We ran r²SCAN+rVV10 on the reaction O-H* + O-PCl2* → (O)2PCl* + HCl (later ligand exchange; following O-H* + PCl3 → O-PCl2* + HCl; the grafted P is bonded to one O of the surface) on amorphous SiO2 with 4.1×10¹⁴ OH/cm² (lateral cell area of 1.45 nm²) (remark: this method missed its lab check on barriers; one patch of a glass that a learned potential made) and found that its energy barrier is 1.25 eV and its reverse barrier from the adsorbed products is 1.23 eV. When a Si dangling bond (backed by three Si) with N in place of the Si near the interface of Si2N2O on Si(001) (1.0 Å into the Si from interface 2) is calculated with HSE06 (remark: one site in one model; this method missed its lab check), the isotropic 29Si hyperfine parameter at the most spin-polarized atom in charge state -1 is -475.9 MHz. When the band of the Hf-N stretch of N bonded to two C and Hf (mixed with the torsion of CH3 bonded to N; the lower in wavenumber of 2 such; one mode per cell) at the reacting site after the step Hf(NMe2)4 → Hf(NMe2)3* + NMe2* on O/Ru(0001) at θ = 1/4 ML, hcp hollow sites, (2×2) (A_cell = 1.0 nm²) is calculated with PBEsol (remark: such values missed their lab check in r2SCAN+rVV10; the product may have lower forms), the harmonic frequency is 312 cm⁻¹. We ran B2GP-PLYP-D3(BJ)//ωB97X-D3(BJ) on gaseous Y(OAc)3 (name: tris(acetato)yttrium) (remark: not checked against measurements; the ion is at best metastable) and found that its adiabatic electron affinity E_ea is -0.23 eV and its anion VDE is 0.59 eV. When the band of the wag of NH2 bonded to Hf (mixed with the torsion of NH2 bonded to Hf; one mode per cell) at the reacting site after the step N-HfCl2(NH2)* + NH3 → N-HfCl(NH2)2* + HCl (earlier: HfCl4 binds at N-H and loses Cl as HCl, then NH3 replaces the grafted group's Cl with NH2, releasing HCl) on β-Si3N4(0001) with 6.0 NH2 and 6.0 NH per nm² (1.5 nm² cell) is calculated with rev-vdW-DF2 (remark: not checked against measurements; the product may have lower forms; less sure, as it couples to atoms that were held), the IR band intensity per simulation cell (electric field along the surface normal) is 18 km/mol. We ran DD-PBE0 on HSE06 geometries on Zr on Al's site next to interstitial H in alpha-Al2O3 (space group R-3c) (charge -1, spin 1/2, about C1 symmetry, nucleus: Zr with 1 H at 1.77 Å and 6 O at 2.07 to 2.22 Å, part of the defect and with the most spin) (remark: hardly checked against measurements for such a metal; much of the isotropic part may be the PAW potential's error; the isotropic part is numerically unsure by about 3 MHz; the orbital term is left out, and may be large; the isotropic part lacks core polarization) and found that its isotropic ⁹¹Zr HFCC is 161 MHz. When a Si atom (in Cl3Si; bonded to 3 Cl, and to O of the surface) of reacted SiHCl3 (split into Cl3HOSi (with OH from the slab, with no bond to the surface) and H (on Ge)) on (OH + H)/Ge(100)-(2×1) (one pair per dimer, all OH on one side of the row) (at a coverage of 0.78/nm²) is calculated with r²SCAN on r²SCAN+rVV10 geometries (remark: other products may be lower), the Bader effective charge of silicon in the ground state is 2.99 e, the Bader charge on Si in the core-hole state, including the charge of the hole is 2.66 e and the change in adsorbate Bader electron population from the ground state to the core-hole state (overestimates electron transfer) is 0.24. We ran LAK on r²SCAN geometries on an O atom (bonded to 2 In and 1 Ga; 3.57 Å from the defect) at an O vacancy holding one H (charge -1; as H on metal; the missing O was bonded to 3 In; nearest metals In at 1.8 Å, In at 2.3 Å, In at 2.5 Å, Zn at 2.9 Å and Ga at 3.0 Å) in amorphous indium gallium zinc oxide with an atomic ratio of In:Ga:Zn = 2:3:1 (remark: such values missed their lab check; a learned potential made the glass; metals trap two of the electrons, and in HSE06 such forms are almost never as stable as charge +1) and found that its ¹⁷O C_Q is 4.09 MHz. When the gas-phase proton-transfer reaction Al(CH3)(OH)2 + H2O → Al(OH)3 + CH4 is calculated with transition-state theory with Eckart tunneling on r²SCAN-D4//ωB97X-D3(BJ) (remark: the same calculation in ωB97M-V missed its lab check on rates), the log10 of the bimolecular rate constant in cm³/(molecule·s) at 100 °C (high-pressure limit) is -11.1, the log10 of the bimolecular rate constant in cm³/(molecule·s) at 200 °C (high-pressure limit) is -11.6, the log10 of the bimolecular rate constant in cm³/(molecule·s) at 300 °C (high-pressure limit) is -11.9 and the log10 of the bimolecular rate constant in cm³/(molecule·s) at 400 °C (high-pressure limit) is -12.0. We ran r²SCAN+rVV10 on the reaction O-SiH2(NHtBu)* + H2O → O-SiH2(OH)* + tBuNH2 (co-reactant's ligand exchange; following O-H* + SiH2(NHtBu)2 → O-SiH2(NHtBu)* + tBuNH2; the grafted Si is bonded to two O of the surface) on hydroxylated monoclinic HfO2(-111) with 2.3 terminal and 2.3 bridging OH/nm² (lateral cell area of 1.31 nm²) (remark: other bonds change too) and found that its ZPE correction to the reaction energy, separated reactants → separated products is 0.11 eV. When an ordered monolayer of the carboxylic acid C13H26O2 (R-COOH → RCOO* + H*, R = dodecyl, H* on a surface anion) on bare tetragonal SrTiO3(001), TiO2-ended (4.95 molecules/nm², 3 per cell) is calculated with r²SCAN+rVV10 on rev-vdW-DF2 geometries (remark: not checked against measurements), the grafting energy per molecule from the vapour onto the ungrafted surface (favourable when negative) is -2.90 eV. When the short-circuited TiN(111)/Pca2_1-Hf0.5Zr0.5O2(001)/TiN(111) heterostructure with each electrode terminated by its Ti plane (8 cation planes thick, ordered alloy, rock-salt TiN strained to fit the film, abrupt single-domain model, polarization counted from cubic fluorite, with 1/2 H added for each outermost cation at its top interface, at the top electrode) is calculated with LDA on r²SCAN+rVV10 geometries (remark: the same calculation in r2SCAN+rVV10 missed its lab check; includes any change in the interface's bonding), the electron barrier change ΔΦ_n upon polarization switching (away from the electrode minus toward it) is -0.40 eV. When wurtzite AlN with 16.7% Ca and 16.7% Hf on the cation sublattice ((0001) thin film, -3% epitaxial strain, one Al32Ca8Hf8N48 SQS supercell, lowest unconstrained path found for ferroelectric switching of 48 f.u.) is calculated with HSE06 on r²SCAN+rVV10 geometries (remark: not checked against measurements), the energy barrier for polarization reversal is 56.3 meV per formula unit. When SiIOCH3 adsorbed on Si-terminated ZrSi2(021) (axes c < a < b) is calculated with rev-vdW-DF2, the shortest Si-Si bond length at the adsorbate/surface interface is 2.37 Å, the smallest bond length between Si of the adsorbate and Zr of the surface is 3.32 Å, the intra-adsorbate C–H bond length is 1.10 Å, the intra-adsorbate C–O bond length is 1.43 Å, the intra-adsorbate O–Si bond length is 1.65 Å and the intra-adsorbate Si–I bond length is 2.54 Å. We ran r²SCAN ΔSCF on HSE06 geometries on a Ga atom (bonded to 3 N at 1.93 to 1.96 Å; 1.9 Å from the defect's centre; 4.4 Å into the GaN from the interface) (the lower in binding energy of 2 such) at an N vacancy (charge +1; 3.4 Å into the GaN from the interface) in a stack of SiO2 on (1-100)-oriented GaN (remark: atoms' shifts narrowly missed their lab check; one small model of the interface) and found that its Ga 2p chemical shift relative to the same atom in the absence of the defect is 0.44 eV. When the point defect Mg_Zr in monoclinic zirconium oxide (total magnetic moment 1 μB for q = -1 and 0 μB for q = -2) is calculated with HSE06 (remark: one charge is never the lowest (negative U); such barriers missed their lab check, and real ones can be far lower), the classical electron trapping barrier from configuration-coordinate potential energy curves, defect charge -1 before capture is 1.60 eV.